Calculated properties

LaAl2Si2 [P-3m1]; r²SCAN; depth of absorption at 30.4 nm by TDDFT 109.2 nm; depth of absorption at 58.4 nm by TDDFT 29.2 nm; reflectance at 30.4 nm by TDDFT 0.38 %; reflectance at 58.4 nm by TDDFT 1.7 %
Ir6Ba7O19 [C2/m, no. 12]; r²SCAN; depth of absorption at 30.4 nm by TDDFT 17.3 nm; depth of absorption at 58.4 nm by TDDFT 5.1 nm; reflectance at 30.4 nm by TDDFT 1.74 %; reflectance at 58.4 nm by TDDFT 15.1 %
Re8WC [P3m1, no. 156]; r²SCAN; depth of absorption at 30.4 nm by TDDFT 32.5 nm; depth of absorption at 58.4 nm by TDDFT 4.2 nm; reflectance at 30.4 nm by TDDFT 0.27 %; reflectance at 58.4 nm by TDDFT 48.5 %
LuWC2 [R-3m]; r²SCAN; depth of absorption at 30.4 nm by TDDFT 10.2 nm; depth of absorption at 58.4 nm by TDDFT 7.1 nm; reflectance at 30.4 nm by TDDFT 1.98 %; reflectance at 58.4 nm by TDDFT 23.6 %